Si_Al at an interfacial Al dangling bond with three N back-bonds in Si3N4 on the polar faces of Al0.25Ga0.75N, Al0.25Ga0.75N side of interface 1 with Si3N4 (Al0.25Ga0.75N(0001), metal polarity), distance 0.7 Å by r²SCAN (remark: one site in one model; the same calculation in HSE06 missed its lab check) -> thermodynamic charge-state transition energy (+1/0) from the valence band top of Al0.25Ga0.75N 1.98 eV
non-crystalline Ga-Zn oxide of metal composition Ga:Zn = 5:1, Ga atom (neighbours O at 1.88, 1.92, 1.93 and 1.98 Å; H at 1.66 Å; nearest metal Ga at 2.80 Å; 1.66 Å from the defect) at interstitial H (charge -1; as H on metal; nearest metals Ga at 1.7 Å, Ga at 1.9 Å, Ga at 2.7 Å, Ga at 3.3 Å and Ga at 3.4 Å) by r²SCAN (remark: not checked against measurements; a learned potential made the glass; usually not the lowest form at this charge; without the cell's charged background, about 0.2 eV higher per unit of positive charge; with the core hole its sign may differ) -> initial-state Ga 1s binding energy relative to the average for gallium in the defect-free film -0.12 eV, defect-induced initial-state shift in the Ga 1s binding energy of the same atom -0.32 eV